Compound & Space group & System & Method & Remark & Result \\
\hline
Sc3ZrN4 & Cmmm & - & G0W0 from r2SCAN & a lower bound & inelastic lifetime τ of 2 eV holes in the G0W0 approximation 32.9 fs; inelastic mean free path (IMFP) of 2 eV holes from G₀W₀ 14.6 nm \\
Ca1 Cr1 F6 & R-3 & - & r2SCAN+U & - & calculated direct band gap 1.26 eV \\
ordered AgIn0.5Al0.5O2 & P-3m1 & - & strained cells' stresses (r2SCAN) & - & AMSET input longitudinal modulus 196 GPa \\
Cd1 Cu2 S3 Si1 Te1 & Cm & - & r2SCAN+rVV10 & - & lattice contribution to the thermal conductivity at room temperature, maximized over direction (Boltzmann equation, r2SCAN functional) 3.81 W m-1 K-1 \\
Ga2SnTe & I-42d & gap: own, wavelength: 589, thickness: 500 & r2SCAN with independent particles and r2SCANh's gap & - & difference in optical absorption threshold between polarizations 0.05 eV; absorption coefficient at 589 nm 43.69 per μm; maximum theoretical power conversion efficiency (PCE) of a solar absorber layer 500 nm thick 22.5 %; ε∞ (IPA) 14.11 \\
B4 Cr3 Nd1 O12 & R32 & - & r2SCAN+U & without scattering by spins & r2SCAN+U phonon thermal conductivity in the a direction at room temperature from Boltzmann transport theory 8.07 W m-1 K-1; lattice contribution to the thermal conductivity along b at room temperature (Peierls–Boltzmann equation, r2SCAN with a Hubbard U correction) 8.07 W m-1 K-1; r²SCAN+U Boltzmann transport lattice thermal conductivity κ_lat along [001] at room temperature 7.98 W m-1 K-1; r2SCAN+U Boltzmann-transport lattice thermal conductivity κl along the highest-κ direction at room temperature 8.07 W m-1 K-1; average lattice thermal conductivity of the isotopically pure crystal at room temperature (BTE, r2SCAN+U) 8.16 W m-1 K-1 \\
Ni1 Sn2 Sr1 & Cmcm & (131) surface, non-spin-polarized & r2SCAN+rVV10 & - & specific surface energy 0.9 J/m2 \\
Bi2 S2 Se1 & R-3m & - & AMSET (on HSE06's bands) & - & electron drift mobility in the photodiode 162.5 cm²/Vs; μh (photodiode) 27.8 cm²/Vs \\
ordered MgTe0.25Se0.5S0.25 & P-4m2 & - & r2SCAN+rVV10 & - & net spin moment 0.0 Bohr magnetons per atom \\
Cd1 Cu2 S2 Si1 Te2 & C2 & gap: HSE06, wavelength: 589, thickness: 500 & an independent-particle absorption spectrum (r2SCAN, shifted to HSE06's gap) & - & calculated offset of the absorption edge above Eg 0.12 eV; real part of the complex refractive index at 589 nm 3.17; birefringence (λ = 589 nm) 0.109 \\
Hf1 N4 Zr2 & Cmc2_1 & non-spin-polarized & r2SCAN+rVV10 & - & enthalpy of formation -1.8 eV atom⁻¹ \\
Be1 K2 O2 & P2_1/c & - & G0W0 from r2SCAN & - & fast impact-ionisation onset E_onset (electrons, G0W0) 11.01 eV; calculated Eg (G0W0, as used in the ionization rates) 5.93 eV; G_0W_0 lifetime τe at E − E_CBM = 15 eV 1.73 fs \\
Pt1 Se1 Y2 & P6_3/mmc & temperature: 300 & r2SCAN & - & Γ_4ph/Γ_total of heat-carrying phonons (r2SCAN, 300 K) 5.05 %; thermal-conductivity-weighted median phonon mean free path at room temperature from r2SCAN BTE calculations 26.0 nm \\
Ag2SnTe2Se & Cmc21 & - & r2SCAN+rVV10 & - & enthalpy of formation -0.2 eV atom⁻¹ \\
S1 Sc2 & Pnma & wavelength: 633, thickness: 10 & r2SCAN & - & b* (yellowness/blueness) 10; C* value in CIELAB colour space 10; planar-surface αs 50 %; daylight transmittance at a film thickness of 10 nm 37 %; hyperbolic window width ΔE 0.00 eV; reflectance contrast between polarisations at 633 nm 3 points \\
Li1 O8 Pa3 & Pm-3m & - & r2SCAN, harmonic & - & lowest optical phonon frequency ω_opt(Γ) in r2SCAN (< 0 if imaginary) 85 1/cm; frequency of the top phonon branch at Γ at the r2SCAN level, ignoring LO-TO splitting 675 1/cm; lowest cell-doubling phonon frequency (r2SCAN, negative if imaginary) -30 1/cm; largest imaginary phonon frequency (r2SCAN, given as negative, 0 if none) -30 1/cm; ω_max (r2SCAN) 675 1/cm \\
N1 W3 Zr3 & Fd-3m & - & r2SCAN & - & current spin polarisation (positive for majority spin) 0.00 %; min. plasma freq. over all directions 2.32 eV; largest plasma energy ħω_p along any direction 2.32 eV; resistivity × mean free path (ρλ) 23.7 10⁻¹⁶ Ω m²; resistivity–mean free path product along the most favorable axis 23.7 10⁻¹⁶ Ω m²; ρλ figure of merit along the least favorable axis 23.7 10⁻¹⁶ Ω m² \\
Al1 Hg1 Sb1 Te1 & R3m & (11-20) surface & r2SCAN+rVV10 & - & ionisation energy 5.1 eV \\
SrCaMgAs2 & Cmc21 & temperature: 300, mass of: Sr, mass: 40.1 & Boltzmann equation in r2SCAN+rVV10, with Sr's mass set to 40.1 & - & share of κ_lat due to interband phonon tunnelling at room temperature (r2SCAN, Boltzmann equation, mass substitution on one element) 4.74 %; four-phonon scattering fraction for heat-carrying modes at room temperature from the Boltzmann transport equation with r2SCAN and an altered atomic mass for one element 7.9 %; mean free path Λ50 at which the normalized cumulative κ_lat reaches 0.5 (r²SCAN BTE, one element's mass modified, T = 300 K) 26.7 nm; BTE-calculated LTC along the a axis at room temperature using r2SCAN with one element assigned a different mass 4.19 W m-1 K-1; κL along b at room temperature (r2SCAN, phonon BTE, modified mass for one element) 2.43 W m-1 K-1; c-axis lattice thermal conductivity at room temperature from the Boltzmann transport equation in r2SCAN with the atomic mass of one element altered 2.70 W m-1 K-1 \\
Ba1 In1 Sn1 & P3m1 & - & r2SCAN & - & enthalpy of formation -0.7 eV atom⁻¹ \\
C1 Te1 Y2 & P6_3/mmc & - & r2SCAN & - & ρ 5.87 g cm⁻³; energy relative to competing phases -31 meV per atom; atomization energy per atom 5.62 eV atom⁻¹; electronic density of states at the Fermi level N(EF) 0.09 per eV per atom \\
N4 Nd2 Pr3 & P-3m1 & - & rev-vdW-DF2 & - & ρ 7.24 g cm⁻³; energy relative to competing phases 6 meV per atom; electronic density of states at the Fermi level N(EF) 0.43 per eV per atom \\
Pd1 Sb1 Se1 & P2_13 & - & r2SCAN, calibrated & - & ¹²¹Sb Mössbauer isomer shift -2.60 mm/s \\
Cd2GeS4 & I-42m & (101) surface & r2SCAN & - & ionisation energy 6.6 eV \\